Simulation summary

Formula, Theory, Common logarithm of the specific contact resistance ρ_c in Ω·cm²
"Al for Si in plane 2 (site 1, with 4 Si as neighbours) at a contact of amorphous Ti0.33Si0.67 on Si, sample 2", "a tunnelling model on r2SCAN (VASP, relaxed)", -9.18